r2SCAN+rVV10 predicts that trichloro(cyclopentadienyl)hafnium adsorbed on a-TiO2 with a surface OH coverage of 4.1 per nm² (1.46 nm² surface unit cell) (remark: one patch of a glass that a learned potential made) has a d(Hf_ads–O_surf), shortest of 2.20 angstrom, a d(Cl_ads–Ti_surf), shortest of 2.54 angstrom, a largest Hf-Cl bond stretch on adsorption of 15 % and a total Bader charge of the adsorbed molecule of -0.02 e.